When Cu2CdGeTe4 [I-4, tetragonal] is calculated with GGA-PBE, the energy of formation is -0.17 eV/atom.